DFT results

When an O atom (bonded to 2 In and 1 Ga; 3.04 Å from the defect) at an O vacancy (charge 0; the missing O was bonded to 2 Ga and 1 Zn; nearest metals Ga at 1.4 Å, Ga at 1.5 Å, Zn at 2.8 Å, In at 2.9 Å and In at 3.4 Å) in amorphous form of InGaZnO₄ is calculated with HSE06 on r2SCAN geometries (remark: such values missed their lab check; a learned potential made the glass; includes a lasting rearrangement of the glass), the NQCC C_Q for ¹⁷O is -5.29 MHz.